DFT results

At the PET-OMat-S+D3(BJ) (machine-learned potential) level, Li4CaP2 (R-3m) shows an elastic stiffness coefficient c44 of 39.31 GPa, a Poisson's ratio (Voigt–Reuss–Hill average) of 0.145, a speed of sound (longitudinal, polycrystalline) of 7.511 km s⁻¹, a v_t (polycrystal) of 4.839 km s⁻¹ and a Debye temperature (elastic) of 634.7 K.